r2SCAN predicts that KNa2AuO2 [Pnnm] has a mean Bader basin volume (K) of 19.9 Å³, a mean Bader basin volume (Na) of 9.2 Å³, a mean Bader basin volume (Au) of 31.6 Å³ and a mean Bader basin volume (O) of 18.6 Å³.